Computed values

[LAK on r²SCAN geometries] reduced-density amorphous InGaZnO4 (ρ = 4.75 g cm⁻³), 24 Zn atoms, defect-free, quenched sample 6 (remark: such values missed their lab check; a learned potential made the glass): average magnitude of the ⁶⁷Zn quadrupole coupling constant C_Q over all Zn atoms = 27.9 MHz, average magnitude of C_Q(⁶⁷Zn) for the 4 Zn atoms bonded to 3 O = 49.9 MHz, average magnitude of C_Q(⁶⁷Zn) for the 18 Zn atoms bonded to 4 O = 23.9 MHz